ZnAu2Sn intermetallic (Fm-3m); HISS+SOC (remark: without LO-TO splitting); highest zone-center phonon frequency: 98 cm⁻¹